beta-Ga2O3 (space group C2/m), Be on Ga's site next to S on O's site, charge -1, at a 4-fold site of Ga and a 3-fold site of O, Cs symmetry, atom: the defect's Be, with 3 O and 1 S as neighbours; r2SCAN meta-GGA; ωE (stiffest axis, all other atoms clamped) 707 cm⁻¹; Einstein wavenumber along the intermediate principal axis (all other atoms fixed) 621 cm⁻¹; lowest principal Einstein frequency of the atom with the rest of the lattice held fixed 531 cm⁻¹
V_Si near the SiO2/4H-SiC(1-100) interface, 5.6 Å into the 4H-SiC from interface 2, at a site bonded to 4 C, Fermi level at the VBM of 4H-SiC, against Si; HISS (remark: one site in one model; the defect moves or rebonds away from this site; not checked against measurements); formation energy, charge state +2 4.08 eV; formation energy, charge state +1 5.54 eV; formation energy, charge state 0 7.97 eV
lone Mn ad-atom on Rh(100); r2SCAN+rVV10; shortest distance to an Rh atom at the transition state of the lowest-barrier hop 2.43 Å; perpendicular height at the transition state for the most favourable hop, referenced to the clean surface's highest atom 1.98 Å; Bader charge at the transition state of the lowest-barrier hop 0.69 e; magnitude of the adatom's Hirshfeld magnetic moment (spin only) at the easiest hop's transition state 4.66 Bohr magnetons
reaction Ru(acac)2* → Ru(acac)* + acac* on Al/Ru-terminated RuAl(110), acac: acetylacetonate; harmonic transition-state theory on rev-vdW-DF2 (remark: this method missed its lab check on barriers; a much lower path may exist; DFT didn't follow the whole path); log10 of the forward rate constant in s⁻¹ at 200 °C -4.3; log10 of the forward rate constant in s⁻¹ at 300 °C -1.2; log10 of the forward rate constant in s⁻¹ at 400 °C 1.0; 300 °C reverse rate constant per site at unit coverages, log10(k/s⁻¹) -4.4
osmium (space group P6_3/mmc, no. 194), Ta diffusing by the vacancy mechanism, on the Os sublattice, in a pair with one Os vacancy; optB86b-vdW on r2SCAN geometries (remark: not checked against measurements); migration barrier within the (001) plane 3.08 eV; upper-bound activation energy for migration in three dimensions 3.20 eV; peak energy of the highest impurity–vacancy exchange step, measured from the most strongly bound impurity–vacancy pair 2.21 eV; binding energy of the solute–vacancy pair (positive values mean binding) 0.14 eV
atomic Cl on Si-terminated Mo3Si(110) with 8.9 Cl per nm² preadsorbed, lateral cell area: 1.35 nm²; rev-vdW-DF2 (remark: this method missed its lab check on clean surfaces; the layer rearranges into a higher form than its reference, and a lower one may exist); energy of adsorption (negative = exothermic) -2.15 eV; coverage-induced change in adsorption energy from the clean surface (positive if weaker) 1.19 eV
NH adspecies on the Al termination of NiAl(100); rev-vdW-DF2 (remark: this method missed its lab check); formation energy referenced to gas-phase NH3 and H2 -0.92 eV
zinc-blende boron nitride, point defect Au_i; r2SCAN with HSE06 band edges (remark: a lower state may be missing; spin-orbit coupling matters here, and is left out; less sure for a partly filled d or f shell; a charge may not be stable; an unsure finite-size correction; the host's gap may be too narrow; the guest may have taken a host atom's site); trap level Et − Ev (3+/2+) 0.12 eV; trap depth Ec − Et (3+/2+) 5.67 eV
OH adsorbed on amorphous Ta2O5 with 4.7 OH per nm², coverage 0.79 per nm², intact; r2SCAN+rVV10 (remark: one small patch, and a learned potential made the glass; the surface is metastable, as it has a lower form; at best metastable, as a reacted form is lower in r2SCAN+rVV10); energy cost of deforming the surface to its adsorbed geometry 3.41 eV; E_def(adsorbate) 0.01 eV; interaction energy of the strained adsorbate and surface in the distortion/interaction analysis -4.69 eV; nonlocal dispersion contribution to the adsorption energy -0.06 eV; change in zero-point energy upon adsorption 0.14 eV; largest harmonic wavenumber of the adsorbed species 3854 cm⁻¹
amorphous ternary oxide containing indium and gallium in a mole ratio of 2 to 1, O atom (bonded to 2 In and 1 Ga; to 3 In and 1 Ga without the defect; 3.72 Å from the defect) at interstitial H (charge +1; as a hydroxyl; nearest metals In at 2.6 Å, Ga at 2.6 Å, In at 2.7 Å, In at 2.8 Å and In at 3.5 Å); r2SCAN meta-GGA (remark: such values missed their lab check; a learned potential made the glass); ¹⁷O quadrupolar coupling constant C_Q 4.09 MHz; ηQ 0.56
bare GaAs (110) substrate, Si atom (in Cl3Si; bonded to 3 Cl, and to Ga of the surface) of the adsorbed product of the step Si2Cl6 → SiCl3* + SiCl3* (SiCl3 = trichlorosilyl), adsorbed at an areal density of 0.74/nm²; r2SCAN+rVV10 (remark: the product may have lower forms); d_min(Si–Cl) 2.05 Å; d_max(Si–Cl) 2.13 Å; Si–Ga bond length to the surface 2.43 Å; Δz above the uppermost heavy atom of the adsorbate-free surface 1.9 Å
rutile germanium oxide (space group P4_2/mnm, no. 136), point defect Hg_Ge, charge 0, spin 1, about D2h symmetry, nucleus: Ge with 6 O at 1.87 to 1.89 Å, 3.47 Å from the atom with the most spin, mean of 4 alike; DD-PBE0 on HSE06 geometries; nuclear quadrupole coupling constant CQ of ⁷³Ge 14.0 MHz; spin-up minus spin-down electron count in the atom's Voronoi cell -0.001 electrons
CH3NC(CH3)N on the Ni/Si-terminated NiSi(010) surface (b < a < c setting); rev-vdW-DF2 (remark: this method missed its lab check); E_f [CH4(g)/NH3(g)/H2(g) reference] 1.93 eV
HCOOH* → HCO* + OH* on Ru(0001) precovered with 5.9 Cl atoms/nm², lateral cell area: 1.02 nm²; harmonic transition-state theory on rev-vdW-DF2 (remark: this method missed its lab check on clean surfaces' barriers; the barrier may be too high, as the path starts above the reactants' lowest state); log10 of the forward rate constant in s⁻¹ at 200 °C 3.0; log10 of the forward rate constant in s⁻¹ at 300 °C 4.6; log10 of the forward rate constant in s⁻¹ at 400 °C 5.7; 300 °C reverse rate constant per site at unit coverages, log10(k/s⁻¹) 5.7
fluorinated monoclinic HfO2(-111), with 18.3 F per nm², band of the Hf-F stretch of F bonded to three Hf (mixed with the skeletal bend at Hf bonded to four F and three O; skeletal bend at Hf bonded to five F and three O; 3 modes per cell), A_cell = 1.3 nm²; DFT (PBEsol); mean bond distance of the stretching bonds 2.217 Å
α-quartz SiO2 (space group P3221), Hf on Si's site next to S on O's site, charge +1, spin 1/2, about C1 symmetry, nucleus: S with 1 Si at 2.13 Å and 1 Hf at 2.74 Å, part of the defect and with the most spin; PBEsol on HSE06 geometries; ³³S nuclear quadrupole coupling constant -35.8 MHz; spin-up minus spin-down electron count in the atom's Voronoi cell 0.807 electrons